Calculated properties

[HSE06 on r²SCAN+rVV10 geometries] GaN (wurtzite), Ca content 8.33% and Sn content 8.33% of cation sites, stress-free, one quasi-random Ga40Ca4Sn4N48 cell (remark: this method missed its lab check): computed bandgap (counting any defect levels) = 2.42 eV